Simulation summary

R-phase BiFeO3 | PBEsol (remark: not the ground state) | magnetic moment per atom: 0.7 μB/atom [lab value: BiFeO3 (perovskite): saturation moment per atom 0.01 μB (in a saturating field, 5 K, weak ferromagnetism of canted antiferromagnet, epitaxial film, SQUID magnetometry)]
tetragonal ordered In0.6Ga0.4 in I4/mmm | LDA (remark: doubtful) | density of states within about 0.4 eV of the Fermi energy: 0.377 states/eV per atom
tetragonal WCu in P4/mmm | PW91 | density of states within about 0.2 eV of the Fermi energy: 0.799 states/eV per atom | average band velocity magnitude at EF: 4.857 10⁵ m/s
tetragonal Ag2GaAlS4 in I-4 | PBEsol0 | theoretical widest gap in the density of states around EF: 3.307 eV | theoretical E_LUMO − E_HOMO: 3.307 eV